DFT results

low-density amorphous structure of InGaZnO$_4$ at 5.24 grams per cubic centimetre, Ga atom (bonded to 4 O; 3.34 Å from the defect) at interstitial H (charge -1; as a hydroxyl; nearest metals Zn at 2.4 Å, In at 2.6 Å, In at 3.0 Å, Ga at 3.2 Å and Ga at 3.2 Å) / DFT (r2SCAN) (remark: not checked against measurements; a learned potential made the glass; metals trap two of the electrons, and in HSE06 such forms are almost never as stable as charge +1; includes a lasting rearrangement of the glass; without the cell's charged background, about 0.2 eV higher per unit of positive charge; with the core hole its sign may differ) / initial-state ΔBE(Ga 1s) vs. the Ga mean in the defect-free film 0.06 eV / defect-induced initial-state shift in the Ga 1s binding energy of the same atom 0.12 eV